DFT results

C15H18N2O5 [P-1] / r2SCAN+rVV10 shifted to the HSE06 gap / V_d: 8.5
Ti2MnRh3 [Cmmm] / r2SCAN + SOC / Mn orbital magnetic moment (spin quantization axis along c): 0.015 Bohr magnetons / Ti orbital moment for magnetization along the b axis: -0.008 Bohr magnetons / Mn orbital moment for magnetization along the b axis: 0.014 Bohr magnetons
PdSe2 on PtSSe / r2SCAN+rVV10 with HSE06 band edges (remark: this method failed a lab check: barrier for holes) / barrier height for holes going from PtSSe to PdSe2: -0.041 eV
InGaO3(11-20) [P63/mmc]/rubidium germanium iodide (100) [Pm-3m] / r2SCAN+rVV10 with HSE06 band edges / barrier height for holes going from InGaO3 to RbGeI3: -4.40 eV / barrier height for electrons going from RbGeI3 to InGaO3: -1.47 eV
intermetallic Sr2RhIrGa4 [Amm2], 193Ir Mössbauer spectrum / r2SCAN / nuclear quadrupole splitting of Ir: 2.85 mm/s / main component V_zz of the EFG tensor at Ir: 18.5 ×10²¹ V/m² / Ir quadrupolar asymmetry parameter η_Q: 0.04
intermetallic BaCa4Zn [P4/mmm] / r2SCAN / main component V_zz of the EFG tensor at Ba: -8.31 ×10²¹ V/m² / absolute value of the nuclear quadrupole coupling constant of barium: 47.4 MHz / highest zero-field quadrupole resonance frequency of the Ba nuclei: 23.7 MHz / main component V_zz of the EFG tensor at Zn: 0.10 ×10²¹ V/m² / absolute value of the nuclear quadrupole coupling constant of zinc: 0.291 MHz / highest zero-field quadrupole resonance frequency of the Zn nuclei: 0.087 MHz
intermetallic MnPt9Ga2 [P4/mmm] / r2SCAN + SOC / Mn orbital magnetic moment (spin quantization axis along c): 0.024 Bohr magnetons / orbital moment μ_L of Mn for spins parallel to the a axis: 0.031 Bohr magnetons
titanium iridium selenide TiIrSe4 [C2/m], 193Ir Mössbauer spectrum / r2SCAN+rVV10 / nuclear quadrupole splitting of Ir: 2.26 mm/s / main component V_zz of the EFG tensor at Ir: 14.6 ×10²¹ V/m² / Ir quadrupolar asymmetry parameter η_Q: 0.08
TaPtS5 [Cmcm], electrons / HSE06 + SOC / S at carrier concentration 1e+21 cm⁻³ and T = 300 K: -3 μV K⁻¹
barium magnesium fluoride Ba2Mg3F10 [C2/m], F interstitial, optimal growth conditions for forming the defect / r2SCAN with HSE06 band edges / formation energy at the VBM for charge state +1: 0.70 eV
boron arsenide (110) [F-43m]/platinum diarsenide (110) [Pa-3] / r2SCAN+rVV10 with HSE06 band edges / barrier height for holes going from BAs to PtAs2: 0.01 eV / barrier height for electrons going from PtAs2 to BAs: 1.12 eV
Co2AlSi2(11-20) [P-3m1] on top of silica(001) [P41212] / r2SCAN+rVV10 / interface dipole: -1.75 eV
SrAg2SiSe3S [P1] / r2SCAN+rVV10 / r.m.s. amplitude of vibration of sulfur parallel to the a axis at 298 K: 0.098 Å / u_rms(S) along b at 298 K: 0.116 Å / u_rms,∥c(S, 298 K): 0.127 Å
Li6NI3 [I4/m] / r2SCAN / N quadrupolar asymmetry parameter η_Q: 0.00
intermetallic BaIr2In9 [P6/mmm] / r2SCAN / absolute value of the nuclear quadrupole coupling constant of iridium: 19.8 MHz / highest zero-field quadrupole resonance frequency of the Ir nuclei: 9.89 MHz
intermetallic BaIr2 [P6/mmm] / r2SCAN / absolute value of the nuclear quadrupole coupling constant of iridium: 321 MHz / highest zero-field quadrupole resonance frequency of the Ir nuclei: 172 MHz